rev-vdW-DF2 predicts that CO adsorbed on Co/Si-terminated CoSi2(110) (remark: this method missed its lab check on binding energies) has a Gibbs adsorption energy within the harmonic approximation at 200 °C and 10 Pa of -0.56 eV, a Gibbs adsorption energy within the harmonic approximation at 300 °C and 10 Pa of -0.33 eV and a Gibbs adsorption energy within the harmonic approximation at 400 °C and 10 Pa of -0.11 eV.
HSE06 gives Ba3Rh4Ge16 (I4/mmm) (r2SCAN-relaxed structure) a ballistic conductance per unit area across the (001) plane of 0.264 ×10¹⁵ S/m², a ballistic conductance per unit area across the (100) plane of 0.384 ×10¹⁵ S/m², a ballistic conductance per unit area across the (110) plane of 0.383 ×10¹⁵ S/m², a ballistic conductance per unit area across the (101) plane of 0.379 ×10¹⁵ S/m² and a ballistic conductance per unit area across the (111) plane of 0.380 ×10¹⁵ S/m².
RPBE-D3//r2SCAN+rVV10 gives β-Si3N4(0001) with 6.0 NH2 and 6.0 NH per nm² and atomic Cl adsorbed (adsorbate density 0.67 nm^-2) (remark: not checked against measurements; a self-trapped state could be lower; the gap nearly closes, so it's sensitive to the cell and method) an adsorption energy, negative when adsorption is favourable of -1.62 eV and an Ead referenced to 0.5 Cl2 of -0.33 eV.
CCSD(T)//ωB97X-D3(BJ) gives the Y(NH2)2⁺ + NH2⁻ channel in the electron-impact ion-pair dissociation of gas-phase Y(NH2)3 (remark: not checked against measurements) a thermochemical threshold at 0 K of 9.01 eV.